Relaxed structures from a DFT study of Cl on Te's site at the Zn core of the 30° Shockley partial in ZnTe (F-43m)

They can include metastable forms and reference structures, such as a clean host or a free molecule. Learned potentials proposed many of the starting structures, and made any amorphous part.

The defect in the dipole's cell (ClTe287Zn288, charge -3), relaxed in r2SCAN:
576
Lattice="23.1802 -21.2111 1.0321 21.8721 21.2111 -1.1864 0 0 17.2967" pbc="T T T"
Zn 14.381 11.053 -0.486
Zn 29.406 11.061 -0.523
Te 14.394 13.722 -0.501
Te 29.398 13.689 -0.487
Te 16.94 6.594 -0.405
Te 24.474 6.612 -0.362
Zn 19.439 7.478 -0.364
Zn 26.964 7.501 -0.423
Te 19.421 10.131 -0.392
Te 26.924 10.146 -0.435
Zn 21.921 11.018 -0.384
Te 21.928 13.666 -0.355
Zn 16.907 14.594 -0.389
Zn 24.427 14.563 -0.384
Zn 24.56 3.964 -0.284
Te 24.465 17.207 -0.307
Zn 19.469 18.113 -0.271
Zn 22.235 0.438 -0.097
Zn 14.741 0.352 -0.01
Zn 19.9 -3.092 0.094
Zn 27.422 -3.094 0.113
Zn 33.453 0.803 0.147
Te 17.425 -3.978 0.164
Te 32.58 -3.865 0.21
Zn 32.572 -6.535 0.331
Te 15.008 -7.51 0.358
Zn 12.476 -3.078 0.353
Zn 10.022 -6.632 0.594
Te 10.005 -4.024 0.644
Te 40.133 -3.967 0.702
Zn 35.122 -2.993 0.662
Zn 5.093 -3.093 0.814
Zn 40.262 0.386 0.832
Te 5.191 -0.443 0.932
Te 42.787 -0.443 0.897
Zn 2.743 0.457 1.033
Te 40.477 3.072 1.182
Te 35.446 -0.434 1.268
Zn 5.517 3.98 1.279
Te 35.683 6.72 1.432
Zn 35.634 4.119 1.473
Zn 8.113 7.484 1.473
Te 10.694 2.98 1.56
Te 33.204 3.184 1.57
Zn 30.674 7.575 1.627
Te 30.658 10.201 1.631
Zn 13.177 3.912 1.708
Te 13.159 6.585 1.658
Te 28.217 6.618 1.734
Zn 15.659 7.48 1.735
Te 15.649 10.143 1.688
Zn 25.673 11.03 1.736
Zn 28.163 14.574 1.694
Zn 28.314 3.964 1.799
Te 20.715 6.609 1.807
Zn 23.212 7.49 1.798
Te 23.178 10.138 1.777
Zn 18.152 11.027 1.758
Te 18.166 13.68 1.772
Te 25.668 13.673 1.767
Zn 20.672 14.56 1.805
Te 30.928 -0.423 1.892
Te 18.299 3.079 1.865
Te 25.824 3.085 1.886
Zn 20.789 3.959 1.887
Te 20.722 17.208 1.877
Zn 23.226 18.109 1.863
Zn 11.172 0.307 1.978
Te 23.493 -0.449 2.081
Zn 18.506 0.436 2.084
Zn 25.968 0.439 2.053
Zn 23.658 -3.093 2.245
Te 16.055 -0.465 2.159
Te 26.157 -18.101 2.291
Zn 21.112 -17.225 2.307
Te 21.169 -3.974 2.266
Te 28.728 -3.962 2.297
Zn 16.168 -3.101 2.331
Zn 31.232 -3.032 2.306
Te 21.245 -14.572 2.4
Te 28.761 -14.57 2.4
Zn 23.752 -13.685 2.376
Te 23.777 -11.031 2.394
Zn 18.783 -10.136 2.442
Zn 26.284 -10.149 2.406
Te 18.75 -7.497 2.412
Te 26.272 -7.497 2.363
Zn 21.24 -6.617 2.357
Zn 28.782 -6.613 2.407
Zn 16.307 -13.639 2.517
Te 31.309 -11.054 2.489
Te 16.29 -11.009 2.53
Te 33.83 -7.479 2.521
Zn 13.756 -6.645 2.537
Te 13.717 -4.027 2.484
Zn 33.813 -10.15 2.588
Zn 11.286 -10.152 2.696
Te 11.271 -7.529 2.731
Zn 36.359 -6.64 2.727
Te 36.422 -3.998 2.792
Zn 8.809 -3.103 2.85
Zn 33.319 0.473 2.807
Zn 38.947 -3.109 2.915
Te 6.309 -4.003 2.952
Te 8.864 -0.476 3.082
Te 39.21 -0.468 3.132
Zn 6.443 0.482 3.088
Zn 44.059 0.451 3.061
Te 1.478 -0.445 3.172
Zn 36.743 0.361 3.401
Te 6.779 3.112 3.444
Zn 39.332 3.993 3.393
Te 36.867 3.065 3.51
Zn 9.368 3.929 3.633
Zn 34.428 7.561 3.633
Te 9.358 6.598 3.659
Te 11.885 10.135 3.739
Zn 32.005 4.066 3.837
Te 31.942 6.697 3.757
Zn 11.878 7.458 3.8
Zn 29.41 11.052 3.816
Te 29.397 13.683 3.844
Te 14.514 3.057 3.926
Te 16.939 6.606 3.917
Zn 26.968 7.5 3.901
Te 19.414 10.139 3.925
Te 26.924 10.144 3.891
Zn 14.397 11.001 3.856
Zn 21.915 11.024 3.937
Te 14.427 13.653 3.863
Zn 24.421 14.566 3.936
Te 29.568 3.066 3.953
Zn 17.004 3.951 4.005
Zn 24.562 3.965 4.039
Te 24.476 6.614 3.963
Zn 19.438 7.487 3.958
Te 21.921 13.672 3.963
Zn 16.932 14.543 3.955
Te 24.457 17.211 4.009
Zn 29.746 0.388 4.126
Te 22.073 3.085 4.064
Zn 19.508 18.089 4.067
Te 27.241 -0.449 4.218
Zn 22.247 0.441 4.231
Te 12.357 -0.495 4.307
Te 19.778 -0.448 4.257
Zn 14.79 0.43 4.307
Te 24.939 -3.973 4.419
Zn 19.906 -3.091 4.42
Zn 27.442 -3.088 4.435
Te 22.378 -18.104 4.457
Zn 24.9 -17.216 4.45
Te 25.001 -14.56 4.533
Te 22.503 -7.499 4.521
Zn 25.003 -6.619 4.515
Te 17.435 -3.985 4.493
Te 32.621 -3.853 4.532
Zn 20.017 -13.679 4.574
Zn 27.521 -13.684 4.563
Te 20.029 -11.03 4.596
Te 27.549 -11.023 4.574
Zn 22.526 -10.146 4.556
Zn 30.068 -10.146 4.643
Te 30.078 -7.476 4.583
Zn 17.492 -6.621 4.578
Zn 12.455 -3.105 4.636
Te 17.526 -14.569 4.651
Zn 15.036 -10.148 4.708
Te 15.013 -7.521 4.69
Zn 32.587 -6.526 4.653
Te 12.544 -11.021 4.84
Zn 10.024 -6.652 4.918
Te 10.005 -4.036 4.984
Zn 35.205 -3.091 4.969
Te 40.181 -4.021 5.076
Zn 5.087 -3.091 5.129
Zn 33.239 0.702 5.121
Te 42.889 -0.467 5.249
Te 5.187 -0.441 5.237
Zn 40.428 0.431 5.31
Zn 2.737 0.46 5.343
Zn 10.046 0.305 5.403
Te 35.561 -0.513 5.541
Te 40.562 3.091 5.536
Zn 5.524 3.973 5.614
Zn 35.689 4.054 5.704
Te 10.587 2.97 5.801
Te 35.692 6.685 5.761
Zn 8.119 7.463 5.83
Te 33.235 3.207 5.973
Zn 13.138 3.826 6.041
Te 13.132 6.527 5.982
Zn 30.707 7.52 5.959
Te 15.648 10.1 6.031
Te 30.668 10.161 5.957
Zn 28.147 14.575 6.015
Zn 28.318 3.966 6.104
Te 20.711 6.613 6.128
Te 28.225 6.616 6.056
Zn 15.636 7.436 6.069
Zn 23.207 7.493 6.118
Te 23.169 10.14 6.097
Zn 18.15 10.996 6.092
Zn 25.665 11.028 6.056
Te 18.177 13.65 6.119
Te 25.656 13.669 6.088
Zn 20.679 14.546 6.139
Te 18.302 3.081 6.191
Te 25.83 3.082 6.206
Zn 20.79 3.963 6.209
Te 20.738 17.195 6.223
Zn 23.241 18.102 6.196
Te 31.082 -0.392 6.312
Te 23.515 -0.446 6.404
Zn 18.501 0.436 6.394
Zn 26 0.435 6.371
Te 16.053 -0.46 6.472
Te 26.154 -18.1 6.606
Te 21.174 -3.973 6.589
Te 28.76 -3.947 6.614
Zn 16.153 -3.101 6.641
Zn 23.662 -3.091 6.563
Zn 31.276 -3.015 6.636
Zn 21.178 -17.218 6.651
Te 21.258 -14.565 6.726
Te 28.763 -14.576 6.73
Zn 23.76 -13.677 6.7
Te 23.783 -11.024 6.717
Zn 26.289 -10.14 6.728
Te 18.752 -7.501 6.737
Te 26.282 -7.487 6.685
Zn 21.241 -6.617 6.679
Zn 28.792 -6.599 6.723
Zn 16.306 -13.662 6.83
Te 31.309 -11.069 6.823
Zn 18.783 -10.141 6.765
Te 33.827 -7.49 6.847
Te 13.7 -4.014 6.8
Te 16.295 -11.026 6.853
Zn 33.81 -10.16 6.913
Zn 13.75 -6.633 6.853
Zn 11.286 -10.161 7.026
Te 11.269 -7.535 7.061
Zn 36.36 -6.684 7.063
Te 36.433 -4.045 7.135
Zn 8.765 -3.064 7.153
Te 6.285 -4.01 7.273
Zn 38.943 -3.13 7.252
Zn 6.477 0.393 7.407
Zn 44.107 0.448 7.429
Te 1.517 -0.452 7.511
Te 8.872 -0.509 7.539
Te 39.238 -0.482 7.486
Zn 36.821 0.5 7.576
Zn 39.358 4 7.727
Te 6.757 3.059 7.778
Te 36.88 3.132 7.869
Zn 9.349 3.796 7.976
Te 9.365 6.513 8
Zn 34.433 7.528 7.951
Te 31.954 6.638 8.114
Zn 11.865 7.438 8.118
Te 11.88 10.115 8.059
Zn 29.405 11.057 8.117
Zn 32.011 3.981 8.175
Te 16.935 6.592 8.248
Zn 26.961 7.5 8.216
Te 26.921 10.145 8.207
Zn 14.392 10.986 8.187
Te 14.424 13.639 8.204
Te 29.394 13.685 8.156
Te 14.496 3.018 8.254
Te 29.541 3.098 8.296
Zn 16.977 3.934 8.324
Te 24.47 6.615 8.28
Zn 19.434 7.477 8.285
Te 19.415 10.13 8.261
Zn 21.915 11.017 8.265
Te 21.924 13.665 8.298
Zn 16.929 14.534 8.287
Zn 24.423 14.563 8.265
Te 24.463 17.207 8.346
Zn 29.78 0.459 8.428
Te 22.07 3.085 8.382
Zn 24.558 3.968 8.354
Zn 19.503 18.085 8.403
Te 12.338 -0.549 8.503
Te 27.283 -0.443 8.54
Zn 22.227 0.439 8.535
Te 19.76 -0.45 8.573
Zn 14.734 0.351 8.637
Te 24.94 -3.969 8.737
Zn 19.897 -3.093 8.738
Zn 27.444 -3.089 8.741
Te 22.412 -18.108 8.806
Zn 24.923 -17.216 8.782
Te 22.505 -7.498 8.843
Zn 25.004 -6.618 8.834
Te 17.423 -3.983 8.811
Te 25.002 -14.561 8.857
Zn 20.025 -13.676 8.9
Zn 27.517 -13.681 8.886
Te 20.032 -11.029 8.919
Te 27.545 -11.022 8.896
Zn 22.528 -10.145 8.879
Te 30.069 -7.478 8.905
Zn 17.484 -6.621 8.899
Te 32.608 -3.88 8.869
Te 17.536 -14.564 8.975
Zn 15.032 -10.157 9.024
Zn 30.062 -10.142 8.963
Te 15.006 -7.525 9.006
Zn 32.582 -6.549 8.982
Zn 12.471 -3.079 9
Te 12.545 -11.046 9.165
Zn 10.018 -6.636 9.243
Te 10.001 -4.027 9.291
Zn 35.182 -3.092 9.269
Te 40.174 -4.028 9.415
Zn 5.09 -3.09 9.464
Te 35.471 -0.466 9.575
Te 42.877 -0.469 9.589
Te 5.191 -0.441 9.585
Zn 40.409 0.427 9.686
Zn 2.744 0.457 9.694
Te 40.57 3.087 9.876
Zn 5.513 3.975 9.928
Zn 35.672 4.006 10.111
Te 35.681 6.647 10.095
Zn 8.11 7.474 10.12
Te 10.691 2.979 10.207
Zn 30.683 7.565 10.246
Te 33.235 3.059 10.341
Te 13.157 6.581 10.308
Te 30.658 10.193 10.265
Zn 28.16 14.577 10.335
Zn 13.175 3.909 10.357
Te 28.213 6.631 10.376
Zn 15.66 7.467 10.398
Zn 23.208 7.49 10.442
Te 15.653 10.127 10.37
Te 23.175 10.138 10.423
Zn 18.156 11.013 10.423
Zn 25.671 11.03 10.378
Te 25.667 13.672 10.413
Te 18.295 3.077 10.511
Te 25.812 3.086 10.525
Zn 20.785 3.958 10.53
Zn 28.292 3.984 10.457
Te 20.712 6.608 10.454
Te 18.174 13.665 10.458
Zn 20.678 14.55 10.469
Zn 23.233 18.105 10.525
Zn 11.171 0.307 10.627
Zn 25.954 0.438 10.649
Te 20.732 17.197 10.558
Te 23.483 -0.453 10.705
Te 30.981 -0.462 10.653
Zn 18.499 0.434 10.725
Te 16.05 -0.467 10.804
Te 26.151 -18.102 10.946
Te 21.167 -3.979 10.908
Te 28.708 -3.979 10.936
Zn 23.656 -3.096 10.881
Zn 21.188 -17.221 10.989
Te 28.757 -14.576 11.048
Zn 23.76 -13.683 11.026
Te 23.776 -11.031 11.042
Te 26.262 -7.503 11.009
Zn 21.236 -6.622 11
Zn 28.771 -6.631 11.049
Zn 16.165 -3.103 10.977
Zn 31.22 -3.103 10.972
Zn 33.413 0.433 10.98
Te 21.259 -14.569 11.053
Zn 16.294 -13.679 11.15
Te 31.303 -11.067 11.136
Zn 26.282 -10.154 11.053
Zn 18.775 -10.148 11.085
Te 18.747 -7.507 11.056
Te 13.715 -4.029 11.129
Te 16.286 -11.039 11.173
Zn 33.812 -10.175 11.233
Te 33.819 -7.509 11.173
Zn 13.753 -6.648 11.18
Zn 11.288 -10.164 11.34
Te 11.27 -7.538 11.376
Zn 36.341 -6.663 11.384
Te 36.391 -4.017 11.445
Zn 8.809 -3.102 11.497
Te 6.309 -4.002 11.598
Zn 38.919 -3.131 11.584
Te 8.866 -0.475 11.733
Zn 6.447 0.484 11.739
Te 39.154 -0.486 11.83
Te 1.496 -0.45 11.845
Zn 36.71 0.412 11.815
Zn 44.084 0.449 11.772
Te 6.78 3.113 12.094
Zn 39.361 3.996 12.056
Te 36.9 3.07 12.253
Zn 9.37 3.93 12.282
Te 9.359 6.599 12.309
Zn 34.432 7.543 12.264
Zn 31.999 4.106 12.416
Te 31.928 6.725 12.399
Te 11.884 10.137 12.392
Zn 29.405 11.062 12.442
Zn 11.879 7.46 12.451
Zn 26.959 7.507 12.543
Te 26.921 10.15 12.534
Zn 14.387 11.031 12.52
Te 14.406 13.693 12.536
Te 29.396 13.69 12.483
Te 14.515 3.057 12.575
Te 29.55 3.105 12.608
Te 16.943 6.601 12.576
Te 24.471 6.613 12.606
Zn 19.442 7.481 12.612
Te 19.422 10.132 12.586
Zn 21.922 11.018 12.591
Te 21.93 13.665 12.621
Zn 16.917 14.573 12.619
Zn 24.428 14.562 12.588
Zn 29.619 0.446 12.711
Te 22.064 3.082 12.707
Zn 17.006 3.946 12.658
Zn 24.55 3.965 12.681
Te 24.467 17.206 12.666
Zn 19.477 18.098 12.726
Te 27.162 -0.457 12.834
Te 19.769 -0.453 12.896
Zn 22.236 0.438 12.86
Te 12.36 -0.493 12.954
Zn 14.793 0.43 12.957
Zn 24.911 -17.221 13.121
Te 17.433 -3.988 13.138
Te 24.921 -3.98 13.063
Zn 19.905 -3.095 13.063
Zn 27.422 -3.096 13.074
Te 22.395 -18.107 13.155
Te 24.998 -14.567 13.186
Zn 20.019 -13.677 13.222
Zn 27.516 -13.699 13.214
Te 20.025 -11.031 13.242
Te 27.532 -11.043 13.223
Zn 22.522 -10.15 13.203
Te 22.495 -7.503 13.168
Te 30.028 -7.525 13.233
Zn 17.49 -6.624 13.222
Zn 24.993 -6.626 13.161
Te 32.488 -3.983 13.188
Te 17.529 -14.567 13.298
Zn 30.049 -10.185 13.293
Zn 15.033 -10.15 13.34
Te 15.011 -7.523 13.331
Zn 32.534 -6.63 13.311
Zn 12.457 -3.104 13.282
Te 34.649 -0.395 13.267
Te 12.546 -11.033 13.486
Zn 34.975 -3.025 13.467
Zn 10.026 -6.65 13.559
Te 10.007 -4.035 13.629
Te 40.143 -3.991 13.761
Zn 5.095 -3.092 13.781
Te 42.818 -0.457 13.909
Te 5.201 -0.443 13.893
Zn 2.753 0.458 14.009
Zn 10.052 0.307 14.053
Zn 40.323 0.381 14.108
Te 40.52 3.083 14.226
Zn 5.533 3.974 14.27
Zn 35.685 4.069 14.404
Te 35.696 6.697 14.419
Te 10.591 2.973 14.451
Zn 8.123 7.466 14.481
Te 33.212 3.282 14.575
Te 13.134 6.533 14.634
Zn 30.676 7.572 14.578
Te 30.658 10.201 14.593
Zn 13.142 3.831 14.691
Te 28.211 6.63 14.7
Zn 15.636 7.449 14.72
Te 15.647 10.117 14.681
Te 23.177 10.135 14.749
Zn 18.151 11.009 14.742
Zn 25.671 11.026 14.707
Te 25.664 13.667 14.74
Zn 28.153 14.573 14.664
Te 18.305 3.077 14.842
Zn 28.291 3.98 14.767
Te 20.718 6.607 14.78
Zn 23.213 7.488 14.77
Te 18.175 13.663 14.768
Zn 20.677 14.554 14.787
Zn 23.236 18.104 14.843
Te 30.807 -0.469 14.865
Te 25.81 3.085 14.85
Zn 20.793 3.957 14.861
Te 20.732 17.202 14.868
Te 23.475 -0.453 15.043
Zn 18.509 0.432 15.045
Zn 25.945 0.438 15.001
Te 16.059 -0.46 15.121
Te 21.167 -3.977 15.238
Zn 23.654 -3.096 15.213
Zn 33.17 0.677 15.171
Te 26.167 -18.102 15.27
Zn 21.143 -17.216 15.33
Te 26.255 -7.507 15.335
Zn 21.238 -6.619 15.328
Te 28.693 -3.984 15.27
Zn 16.157 -3.1 15.288
Zn 31.194 -3.065 15.29
Te 21.25 -14.565 15.378
Te 28.767 -14.576 15.382
Zn 23.754 -13.684 15.35
Te 23.771 -11.033 15.366
Zn 26.277 -10.157 15.378
Zn 18.784 -10.136 15.41
Te 18.749 -7.498 15.385
Zn 28.762 -6.631 15.379
Te 13.703 -4.01 15.446
Zn 16.303 -13.633 15.456
Te 31.312 -11.067 15.474
Te 16.291 -11.006 15.495
Te 33.824 -7.479 15.5
Zn 13.754 -6.629 15.496
Zn 33.816 -10.15 15.567
Zn 11.286 -10.149 15.66
Te 11.271 -7.525 15.704
Zn 36.31 -6.489 15.672
Te 36.313 -3.816 15.696
Zn 8.771 -3.063 15.801
Te 6.294 -4.012 15.923
Zn 38.877 -2.908 15.878
Te 38.795 -0.297 16.078
Zn 6.489 0.394 16.061
Zn 44.081 0.438 16.069
Te 1.499 -0.45 16.156
Te 8.883 -0.508 16.19
Te 6.768 3.061 16.431
Zn 39.318 4.078 16.366
Cl 36.883 3.535 16.521
Zn 9.358 3.802 16.627
Zn 34.419 7.574 16.581
Zn 31.973 4.128 16.737
Te 9.371 6.522 16.651
Te 31.923 6.747 16.74
Te 11.883 10.134 16.712
Zn 11.87 7.453 16.768
Te 14.5 3.019 16.903
Te 29.545 3.098 16.919
Zn 29.64 0.433 17.02
Te 22.072 3.082 17.038
Zn 16.981 3.935 16.973
Te 12.346 -0.548 17.154
Te 27.175 -0.454 17.185
Te 19.765 -0.449 17.23
Zn 24.914 -17.215 17.433
Te 24.922 -3.979 17.393
Te 22.402 -18.113 17.46
Te 25 -14.561 17.507
Zn 20.025 -13.667 17.547
Zn 27.516 -13.682 17.535
Te 27.543 -11.023 17.545
Zn 22.525 -10.147 17.53
Te 22.497 -7.501 17.495
Zn 17.489 -6.615 17.549
Zn 24.996 -6.625 17.49
Te 17.514 -14.513 17.62
Te 20.026 -11.023 17.569
Zn 30.06 -10.14 17.611
Te 30.063 -7.477 17.556
Zn 15.037 -10.139 17.671
Te 12.545 -11.01 17.808
